[PET-OMAD-S+D3(BJ) (machine-learned potential)] ordered Ge0.125Si0.875C [P3m1, no. 156], +2% uniaxial deformation along [0001], cell otherwise fixed: strain energy = 6.659 meV/atom, longitudinal stress in uniaxial tension (+) or compression (−) = 10.08 GPa
[PBEsol] B1 tantalum carbide, +3% uniaxial deformation along [001], cell otherwise fixed (remark: doubtful): strain energy = 22.89 meV/atom
[PBEsol+D3(BJ)] ordered Hg0.5Zn0.5S [Cm, no. 8], +1.5% biaxial strain in (010), no Poisson relaxation: strain energy = 4.946 meV/atom, average in-plane stress (tensile positive) = 2.318 GPa
[SevenNet-0 (machine-learned potential)] Cu3TeS3Cl [R3m, no. 160], (0001) in-plane biaxial strain of +1.6%: strain energy = 0.933 meV/atom, average in-plane stress (tensile positive) = 0.522 GPa
[PBE] BiAsSe2Te, nanosheet, +1% equibiaxial in-plane strain: strain energy = 1.317 meV/atom, average in-plane stress σ_2D (+ tensile, − compressive) = 0.825 N/m
[PET-OMat-S+D3(BJ) (machine-learned potential)] ZrSn4S10 [P-3m1, no. 164], +1.6% biaxial strain in (0001), no Poisson relaxation: strain energy = 5.698 meV/atom, average in-plane stress (tensile positive) = 2.407 GPa
[PET-OMAD-S (machine-learned potential)] ordered Ta0.5Nb0.5Se4 [P422, no. 89], (001) in-plane biaxial strain of -2.25%: strain energy = 9.675 meV/atom, average in-plane stress (tensile positive) = -3.322 GPa
[LDA] Se (selenium) [P3_121, no. 152], (0001) in-plane biaxial strain of +1%: strain energy = 0.476 meV/atom, average in-plane stress (tensile positive) = 0.417 GPa
[PET-OMAD-S (machine-learned potential)] InAuS3 [C2/c, no. 15], +2.4% biaxial strain in (100), no Poisson relaxation: strain energy = 5.935 meV/atom, average in-plane stress (tensile positive) = 1.743 GPa
[PET-OMat-S (machine-learned potential)] ordered In0.75Al0.25N [Pm, no. 6], (100) in-plane biaxial strain of -0.75%: strain energy = 1.465 meV/atom, average in-plane stress (tensile positive) = -2.139 GPa
[PET-OMAD-S (machine-learned potential)] zirconium carbosulfide MAX phase [P6_3/mmc, no. 194], (11-20) in-plane biaxial strain of -1.2%: strain energy = 4.372 meV/atom, average in-plane stress (tensile positive) = -3.921 GPa
[MEAM (force field)] Ni2Cu3 [I4/mmm, no. 139], uniaxial strain ∥ [110]: +1%: strain energy = 0.363 meV/atom, longitudinal stress in uniaxial tension (+) or compression (−) = 1.030 GPa
[PBE] SnGeSi2O8 [P1, no. 1], (001) in-plane biaxial strain of -0.5%: strain energy = 0.240 meV/atom, average in-plane stress (tensile positive) = -0.172 GPa
[PBE+D3(BJ)] cubic cesium lead fluoride, (001) in-plane biaxial strain of -1.5%: strain energy = 3.794 meV/atom, average in-plane stress (tensile positive) = -1.581 GPa
[PBE] ZrTi3O8 [C222], +2% uniaxial strain along [001], other dimensions held: strain energy = 3.852 meV/atom, longitudinal stress in uniaxial tension (+) or compression (−) = 5.296 GPa
[PBE+D3(BJ)] SnSSe [P6_3mc, no. 186], (0001) in-plane biaxial strain of -1.5%: strain energy = 4.776 meV/atom, average in-plane stress (tensile positive) = -2.129 GPa
[PBEsol] Li2TiF6 (lithium hexafluorotitanate) [P4_2/mnm, no. 136], -4.5% biaxial strain in (001), no Poisson relaxation: strain energy = 20.75 meV/atom, average in-plane stress (tensile positive) = -7.760 GPa
[MACE-MPA-0 (machine-learned potential)] chalcopyrite CuAlS2 [I-42d], +4.5% uniaxial strain along [100]: strain energy = 6.227 meV/atom, longitudinal stress in uniaxial tension (+) or compression (−) = 2.456 GPa
[CHGNet 0.3.0+D3(BJ) (machine-learned potential)] 24R-zinc sulphide, uniaxial strain ∥ [0001]: +1%: strain energy = 0.607 meV/atom, longitudinal stress in uniaxial tension (+) or compression (−) = 0.920 GPa
[PBEsol] ordered Cd0.2Hg0.8S [R3m, no. 160], (0001) in-plane biaxial strain of -2.4%: strain energy = 8.591 meV/atom, average in-plane stress (tensile positive) = -2.252 GPa
[PET-MAD-S 1.6 (machine-learned potential)] ZrSiO4 (zirconium silicate) [I4_1/amd, no. 141], uniaxial strain ∥ [110]: -1.5%: strain energy = 1.115 meV/atom, longitudinal stress in uniaxial tension (+) or compression (−) = -2.229 GPa
[PET-OMAD-S (machine-learned potential)] Zn2Si2S3Te3 [C2/m, no. 12], +4.5% shear deformation between [001] and [010]: strain energy = 2.495 meV/atom, tangential stress = 0.800 GPa
[PET-MAD-S 1.6 (machine-learned potential)] TlPbI3 [Cmcm], +4.5% shear strain between [001] and [100]: strain energy = 1.818 meV/atom, tangential stress = 0.305 GPa
[PET-OMat-S+D3(BJ) (machine-learned potential)] BaCaTi2O6 [Fm-3m, no. 225], (001) in-plane biaxial strain of -2.4%: strain energy = 16.85 meV/atom, average in-plane stress (tensile positive) = -9.669 GPa
[PET-MAD-S 1.6 (machine-learned potential)] eta-AuSn4 [Ccce, no. 68], (010) in-plane biaxial strain of +1.5%: strain energy = 2.567 meV/atom, average in-plane stress (tensile positive) = 1.038 GPa
[PBE+D3(BJ)] orthorhombic tridymite (SiO2) [C2221], +1.5% uniaxial strain along [100]: strain energy = 0.233 meV/atom, longitudinal stress in uniaxial tension (+) or compression (−) = 0.831 GPa
[MACE-MPA-0 (machine-learned potential)] Pb3Sn2S2Se3 [R3m, no. 160], (001) in-plane biaxial strain of -3%: strain energy = 9.830 meV/atom, average in-plane stress (tensile positive) = -1.732 GPa
[PBE] Ba2BiTaO6 [R-3, no. 148], (0001) in-plane biaxial strain of -2% (remark: doubtful): strain energy = 8.975 meV/atom
[PET-OMAD-S (machine-learned potential)] LiCo6P4 [P-6m2, no. 187], (11-20) in-plane biaxial strain of -2%: strain energy = 10.41 meV/atom, average in-plane stress (tensile positive) = -7.961 GPa
[PET-MAD-S 1.6 (machine-learned potential)] Ga3Al3NAs5 [Pm, no. 6], uniaxial strain ∥ [001]: +1.2%: strain energy = 1.084 meV/atom, longitudinal stress in uniaxial tension (+) or compression (−) = 1.455 GPa
[PBEsol] GeSb2Te4 [R-3m], +1.5% biaxial strain in the (10-10) plane, other dimensions held: strain energy = 4.709 meV/atom, average in-plane stress (tensile positive) = 1.754 GPa
[SevenNet-l3i5 (machine-learned potential)] siderite (FeCO3) [R-3c], +1.6% biaxial strain in the (0001) plane: strain energy = 3.570 meV/atom, average in-plane stress (tensile positive) = 3.478 GPa